ordered Sn$_{0.25}$Ge$_{0.75}$O$_2$ [P2/m] by GGA-PBEsol → average volume per atom 10.1 Å³ per atom
Ga1 Sn1 Zn1 [Fmmm] by GGA-PBEsol → average volume per atom 20.1 Å³ per atom
Al1 B4 N5 [I$\bar{4}$m2] by GW (G0W0 from r2SCAN) → calculated band gap E$_g$ 4.83 eV
Ge2 Ir1 [Fm$\bar{3}$m] by LDA → average volume per atom 17.0 Å³ per atom
HfP2 [P6/mmm] by rMS-RPBEl → average volume per atom 16.0 Å³ per atom
silicon diselenide [I$\bar{4}$2d] by LC-ωPBE → calculated band gap E$_g$ 8.16 eV; vs expt.: SiSe2 (phase not stated): band gap 2.4 eV
Ti4C2SbTe [P-6m2] by HSE → mean density of states in a window of roughly ±0.2 eV centred on E$_F$ 0.458 states/eV per atom
Ag1 Cl5 Cs2 F1 Tl1 [I4mm] by HSE (remark: doubtful: it includes the strain energy of another functional's geometry) → mixing energy relative to Cs$_2$AgTlF$_6$ and Cs$_2$AgTlCl$_6$ in the Fm$\bar{3}$m structure 13.68 meV atom⁻¹
Co1 Ni4 Pd3 [P4/mmm] by GGA-PBEsol → magnetic moment 0.68 Bohr magnetons per atom
Mo7 Rh1 [P4/mmm] by r²SCAN → E$_f$ 0.07 eV/atom
Pt1 Ta1 [P4/mmm] by GGA-PBEsol → mean density of states in a window of roughly ±0.4 eV centred on E$_F$ 0.574 states/eV per atom, highest zone-center phonon frequency of the computed cell 202.5 cm-1
Ge1 Mn2 Si1 Y1 [I4mm] by PBEsol+SOC → mean density of states in a window of roughly ±0.2 eV centred on E$_F$ 0.570 states/eV per atom, highest spin moment of any atom 1.886 Bohr magnetons, maximum magnitude of the site-projected orbital moment 0.026 Bohr magnetons